Calculated properties

compound	space group	case	functional	Voronoi spin population of the atom [electrons]
monoclinic HfO2	P21/c	Nb on Hf's site next to Zr on Hf's site, charge 0, spin 1/2, about C1 symmetry, nucleus: Nb with 7 O at 2.00 to 2.26 Å, part of the defect and with the most spin	r2SCAN on HSE06 geometries	0.747